{"formula": "amorphous SiO2 with 4.1 OH per nm²", "case": "etch step (*O)SiF3 + HF(g) + NH3(g) → *OH + NH3(g) + SiF4(g) (HF breaking the last Si-O back bond, with NH3 as the proton's relay; once the site has reacted with 2 HF), at a site where one Si atom starts bonded to F at 1.56, F at 1.57, F at 1.57, O at 1.60 Å, 1.45 nm² cell", "xc": "RPBE//r2SCAN+rVV10", "remark": "not checked against measurements; one patch of a glass that a learned potential made; one site of one small amorphous model; the surface is metastable, as it has a lower form", "E_coads of both molecules before reaction (negative if bound) [eV]": -0.65, "ΔE_rxn (separated reactants → separated products) [eV]": -0.48, "energy of the adsorbed products relative to the separated reactants, before desorption [eV]": -0.60, "desorption energy of the two gaseous products together [eV]": 0.12}
{"formula": "Si(100)-(2×1):H with one H on each dimer atom", "case": "etch step (*Si)2(*SiH)Si(OH) + H2O(g) + H2O(g) → (*Si)2Si(OH)2 + *SiH2 + H2O(g) (H2O breaking the Si-Si dimer bond, with a second H2O as the proton's relay), 1.18 nm² supercell", "xc": "rev-vdW-DF2//r2SCAN+rVV10", "remark": "not checked against measurements", "E_coads of both molecules before reaction (negative if bound) [eV]": -0.83, "ΔE_rxn (separated reactants → separated products) [eV]": -0.97, "energy of the adsorbed products relative to the separated reactants, before desorption [eV]": -1.20, "energy to desorb the gaseous product [eV]": 0.23}
{"formula": "β-Si3N4(0001) with 6.0 NH2 and 6.0 NH per nm²", "case": "etch step (*N)2(*NH)SiF + HF(g) + H2O(g) → (*N)2SiF2···*NH2 + H2O(g) (HF adding across the Si-N back bond (to *NH), with H2O as the proton's relay; biaxially strained by +4%), 1.62 nm² cell", "xc": "HSE06-D3(BJ)//r2SCAN+rVV10 with a ωB97M-V cluster correction", "remark": "not checked against measurements", "E_coads (both molecules before reaction, negative when bound) [eV]": -1.12, "ΔE (separated reactants → separated products) [eV]": 0.06, "reaction energy ΔEr (free reactants to adsorbed products, desorption excluded) [eV]": -0.52, "E_des of the gaseous product [eV]": 0.58}